Ba2VO4 (space group I4/mmm), +3% biaxial strain in the (100) plane by HSE03 (remark: without LO-TO splitting) => highest phonon wavenumber at q = 0 (without LO–TO splitting) 571 cm^-1